Calculated properties

Zr_W point defect in suspended monolayer 2H-WS₂
functional: rev-vdW-DF2
remark: not checked against measurements
neutral defect formation energy referenced to hcp Zr and bcc W: -0.43 eV

vanadium on W's site beside O on Se's site in free-standing monolayer 2H-WSe2
functional: HSE06
remark: a hybrid suits the metal reservoir poorly; a lower bound, as the guest's own compounds aren't counted; not checked against measurements
E_f(X⁰) under W-rich conditions (μ_V from bulk bcc V, μ_O from gas-phase O₂): -2.72 eV
E_f(X⁰) under Se-rich conditions (μ_V from bulk bcc V, μ_O from gas-phase O₂): -3.69 eV

Pd_S point defect in suspended monolayer 2H-MoS₂
functional: r2SCAN+rVV10
remark: not checked against measurements
formation energy when neutral (from fcc Pd and α-S): 2.84 eV

Cu_Mo point defect in suspended monolayer 2H-MoSe₂
functional: r2SCAN+rVV10
remark: a lower bound, as the guest's own compounds aren't counted; not checked against measurements
formation energy of the neutral defect under Mo-rich conditions, with μ_Cu referenced to fcc Cu: 4.87 eV
formation energy of the neutral defect under Se-rich conditions, with μ_Cu referenced to fcc Cu: 2.83 eV

N on B's site in free-standing monolayer h-BN
functional: HSE06
remark: not checked against measurements
neutral-defect formation energy versus N₂(g) and α-B: 6.79 eV
formation energy at q = 0 under boron-rich conditions: 9.46 eV
formation energy at q = 0 under nitrogen-rich conditions: 4.12 eV